formula & theory & remark & mean bond length [Å] & formation energy [eV/atom] \\
\hline
non-crystalline Si$_{0.54}$Ca$_{0.2}$Zr$_{0.16}$B$_{0.1}$O$_{1.105}$N$_{0.43}$ & r2SCAN+rVV10 & a learned potential made the glass & 1.953 & -2.56 \\
non-crystalline Si$_{0.7}$B$_{0.16}$Mg$_{0.14}$O$_{0.532}$N$_{0.832}$ & r2SCAN+rVV10 & a learned potential made the glass & 1.735 & -1.72 \\
non-crystalline 74.2SiO$_2$–18.9Li$_2$O–6.9B$_2$O$_3$ (mol%) & r2SCAN+rVV10 & a learned potential made the glass & 1.718 & -2.82 \\
non-crystalline 35.2B$_2$O$_3$–21.3K$_2$O–36.1SiO$_2$–7.4Al$_2$O$_3$ (mol%) & r2SCAN+rVV10 & a learned potential made the glass & 2.097 & -2.68 \\
non-crystalline 20.7Al$_2$O$_3$–33.3BaO–33.3SiO$_2$–12.7B$_2$O$_3$ (mol%) & r2SCAN+rVV10 & a learned potential made the glass & 2.109 & -3.09 \\
non-crystalline Si$_{0.68}$Mg$_{0.22}$B$_{0.1}$O$_{1.153}$N$_{0.384}$ & r2SCAN+rVV10 & a learned potential made the glass & 1.742 & -2.39 \\
amorphous Si57B28Ba15 oxynitride with 36% N & r2SCAN+rVV10 & a learned potential made the glass & 1.972 & -2.20 \\
amorphous B67Zn33 oxide & r2SCAN+rVV10 & a learned potential made the glass & 1.627 & -2.25 \\